| crystal | symmetry | system | functional | remark | result | experimental value |
|---|---|---|---|---|---|---|
| Co3CuPd2Se8 | R3m | palladium-site bismuth (4-fold site), 1 in every 4 substituted | SOGGA | - | near-Fermi-level density of states (DOS, window half-width ≈ 0.4 eV) 0.551 states/eV per atom | - |
| CCo2NiSc | P4/mmm | neutral scandium-on-nickel antisite defect, calculated in a cell of 30 atoms | DFT-PBEsol | - | near-Fermi-level density of states (DOS, window half-width ≈ 0.4 eV) 0.576 states/eV per atom | - |
| CuPd4Si3Sr2 | P-4m2 | neutral vacant strontium site, calculated in a cell of 30 atoms | DFT-PBEsol | - | near-Fermi-level density of states (DOS, window half-width ≈ 0.4 eV) 0.510 states/eV per atom | - |
| C5Ta3V2 | R-3m | neutral vacant carbon site (next to 6 V), calculated in a cell of 40 atoms | r2SCAN+D3(BJ) | - | near-Fermi-level density of states (DOS, window half-width ≈ 0.4 eV) 0.413 states/eV per atom | - |
| ScTe | P63/mmc | tellurium-site boron (site 2 of 2), 1 in every 16 substituted | DFT-PBEsol | - | near-Fermi-level density of states (DOS, window half-width ≈ 0.4 eV) 0.590 states/eV per atom | - |
| C11b AlCr2 | I4/mmm | chromium-site titanium, 1 in every 18 substituted | DFT-r2SCAN | - | near-Fermi-level density of states (DOS, window half-width ≈ 0.4 eV) 0.718 states/eV per atom | - |
| Ba2IrO4 | I4/mmm | barium-site potassium, 1 in every 10 substituted | BEEF-vdW | - | near-Fermi-level density of states (DOS, window half-width ≈ 0.4 eV) 0.522 states/eV per atom | - |
| Nb6NiRh | Pm-3 | - | SCAN | - | near-Fermi-level density of states (DOS, window half-width ≈ 0.4 eV) 0.872 states/eV per atom | - |
| AlMg2Rh2 | P4/mbm | magnesium-site lead, 1 in every 12 substituted | DFT-r2SCAN | - | near-Fermi-level density of states (DOS, window half-width ≈ 0.4 eV) 0.291 states/eV per atom | - |
| Cu8Ni2RhRu | I4/mmm | - | DFT-r2SCAN | - | near-Fermi-level density of states (DOS, window half-width ≈ 0.4 eV) 0.699 states/eV per atom; spin polarization near the Fermi level -4.51 %; largest on-site spin moment 1.523 μB | - |
| ClFeLiMoO4 | P21/m | - | DFT-PBEsol | - | near-Fermi-level density of states (DOS, window half-width ≈ 0.4 eV) 0.406 states/eV per atom; spin polarization near the Fermi level -99.53 %; largest on-site spin moment 3.356 μB | - |
| FeGe4Mn4Ni3 | Imm2 | - | DFT-PBEsol | - | near-Fermi-level density of states (DOS, window half-width ≈ 0.4 eV) 0.710 states/eV per atom; spin polarization near the Fermi level -12.05 %; largest on-site spin moment 2.603 μB; mixing energy relative to MnFeGe and MnNiGe in the P63/mmc structure -5.501 meV atom⁻¹ | - |
| Sc3CoIn2 | P4/mmm | neutral In-on-Co antisite, 24-atom cell | HISS | - | near-Fermi-level density of states (DOS, window half-width ≈ 0.4 eV) 0.330 states/eV per atom; spin polarization near the Fermi level 1.74 %; total spin moment ms of the cell 1.77 μB; largest on-site spin moment 1.901 μB | - |
| V2W3C2N3 | P3m1 | B substituting for N (next to 6 W), 1 in 12 | DFT-HSE06 | - | near-Fermi-level density of states (DOS, window half-width ≈ 0.4 eV) 0.102 states/eV per atom | - |
| Mo3Ni2W3 | P4mm | neutral vacant nickel site (next to 8 Mo and 4 W), calculated in a cell of 32 atoms | BLYP | - | near-Fermi-level density of states (DOS, window half-width ≈ 0.4 eV) 0.885 states/eV per atom | - |
| L10 IrV | P4/mmm | iridium-site iron, 1 in every 16 substituted | DFT-r2SCAN | - | near-Fermi-level density of states (DOS, window half-width ≈ 0.4 eV) 1.028 states/eV per atom | - |
| Ag7Cu | Fm-3m | - | DFT-HSE06 | - | near-Fermi-level density of states (DOS, window half-width ≈ 0.4 eV) 0.229 states/eV per atom | - |
| Al3GeIrSnY3 | P3 | - | r2SCAN+SOC | - | near-Fermi-level density of states (DOS, window half-width ≈ 0.4 eV) 0.277 states/eV per atom | - |
| Heusler-type Mn3Si | - | - | DFT-PBEsol | doubtful | near-Fermi-level density of states (DOS, window half-width ≈ 0.4 eV) 0.955 states/eV per atom; spin polarization near the Fermi level 66.13 %; largest on-site spin moment 2.190 μB | ordered moment = 0.19 μB (D0_3, for Mn, 4.2 K, B/D sites) |
| La3Pd2Ag | R-3c | - | rev-vdW-DF2 | - | near-Fermi-level density of states (DOS, window half-width ≈ 0.4 eV) 0.910 states/eV per atom | - |
| BaO3RhSr | C2/m | - | r2SCAN+D3(BJ) | - | near-Fermi-level density of states (DOS, window half-width ≈ 0.4 eV) 0.374 states/eV per atom | - |
| PtRh2 | P-3m1 | neutral platinum-on-rhodium antisite defect, calculated in a cell of 27 atoms | DFT-PBEsol | - | near-Fermi-level density of states (DOS, window half-width ≈ 0.4 eV) 1.504 states/eV per atom | - |
| B2C13Mo10Zr10 | P1 | intermediate defect pair | DFT-PBEsol | - | near-Fermi-level density of states (DOS, window half-width ≈ 0.4 eV) 0.446 states/eV per atom | - |
| V7Pt | Im-3m | - | DFT-r2SCAN | - | near-Fermi-level density of states (DOS, window half-width ≈ 0.4 eV) 1.101 states/eV per atom | - |